DFT results

Calculations on S at the coincidence-site interface joining Rh(111) to TiN(001) (one solute atom per 1.00 nm², matched at 16:11 surface cells, rotated by 4.3°, TiN strained by 2.4% and -0.8%) with r2SCAN (remark: not checked against measurements; an idealized interface, with no sites tried inside the TiN; the host has moments that may be an artifact) yield a solute segregation energy to the free Rh fracture surface relative to a substitutional site in bulk Rh (negative if bound) of -3.52 eV.
Calculations on Cl at the Σ5 (210)[001] symmetric tilt grain boundary in fcc Rh (one solute atom per 0.81 nm²) with r2SCAN (remark: not checked against measurements; the host has moments that may be an artifact) yield a solute segregation energy at the fracture surface, lowest-energy site of both surfaces, relative to a substitutional site in bulk Rh (negative means attraction to the surface) of -5.40 eV.
With r2SCAN, we obtain for Cl at the Rh/SiO2 coincidence phase boundary, (111) plane of Rh against the O-terminated (0001) plane of α-quartz SiO2 (one solute atom per 0.81 nm², matched at 13:4 surface cells, rotated by 13.9°, SiO2 strained by -1.5% and -1.5%) (remark: not checked against measurements; an idealized interface, with no sites tried inside the SiO2; a lower, rearranged form isn't counted; the host has moments that may be an artifact; the fracture surfaces are metastable; the bare oxygen-rich face may have a lower form) a solute segregation energy to the free Rh fracture surface relative to a substitutional site in bulk Rh (negative if bound) of -6.39 eV.
With r2SCAN, we obtain for P at the Rh(111)‖3C-SiC(111) coincidence interface, SiC being Si-terminated (one solute atom per 0.75 nm², matched at 4:3 surface cells, rotated by 30°, SiC strained by 0.7% and 0.7%) (remark: not checked against measurements; an idealized interface, with no sites tried inside the SiC; the conductor would break within itself first; includes a transfer of charge that parted faces wouldn't have) an E_seg,FS (solute, bulk Rh substitutional site to SiC fracture surface, negative if bound) of -1.68 eV.
With r2SCAN, we obtain for sulfur at the coincidence-lattice interface of rhodium (111) with the tantalum-terminated (0001) face of WC-type TaN (one solute atom per 1.00 nm², matched at 16:13 surface cells, rotated by 13.9°, TaN strained by 1.5% and 1.5%) (remark: not checked against measurements; an idealized interface, with no sites tried inside the TaN; the host has moments that may be an artifact; the conductor would break within itself first) a solute segregation energy to the free Rh fracture surface relative to a substitutional site in bulk Rh (negative if bound) of -3.52 eV.
With r2SCAN, we obtain for Sn at the Rh(111)/α-Al2O3(0001) coincidence interface with Al-terminated α-Al2O3 (one solute atom per 0.75 nm², matched at 3:1 surface cells, rotated by 30°, Al2O3 strained by -2.2% and -2.2%) (remark: not checked against measurements; an idealized interface, with no sites tried inside the Al2O3; the cell's two interfaces act on each other across the thin layer; a lower structure may exist; a lower, rearranged form isn't counted; the host has moments that may be an artifact) a solute segregation energy to the free Rh fracture surface relative to a substitutional site in bulk Rh (negative if bound) of -1.35 eV.
Calculations on Ni at the Rh/β-Si3N4 coincidence phase boundary, (111) plane of Rh against (0001) plane of β-Si3N4 (one solute atom per 1.56 nm², matched at 25:3 surface cells, rotated by 30°, Si3N4 strained by 2% and 2%) with r2SCAN (remark: not checked against measurements; an idealized interface, with no sites tried inside the Si3N4; the host has moments that may be an artifact) yield a solute segregation energy to the free Rh fracture surface relative to a substitutional site in bulk Rh (negative if bound) of -0.25 eV.